First-principles data

Formula	Space group	Functional	Remark	Result
Cu3Au-type NaPb3	-	r²SCAN	doubtful	average v_F 6.310 10⁵ m/s
MgPb	Pmma	r2SCAN+rVV10	-	average v_F 12.28 10⁵ m/s
epsilon-HfH2	I4/mmm	optB88-vdW	doubtful	average v_F 5.145 10⁵ m/s
L12 PtNi3	#221	r²SCAN	doubtful	average v_F 2.619 10⁵ m/s
barium monosilicide	#63	rSCAN	doubtful	average v_F 3.065 10⁵ m/s
Au	Im-3m	r²SCAN	-	average v_F 14.97 10⁵ m/s
MnHgTe2	R3m	PBEsol	not the ground state	average v_F 2.717 10⁵ m/s; max. atomic spin moment m_s 4.113 μ_B
ThAg2	P6/mmm	LDA	-	average v_F 4.174 10⁵ m/s